Crystal; Space group; Case; Method; Remark; Migration barrier (in all three dimensions) [eV]
tetragonal O3SrTi; -; diffusion of interstitial silver, charge state +2, unpaired electrons: 1; DFT (r2SCAN); this method missed its lab check; 2.00
fluorite-type CaF2; Fm-3m, cubic; diffusion of interstitial lanthanum, charge state +3; DFT (r2SCAN); -; 3.13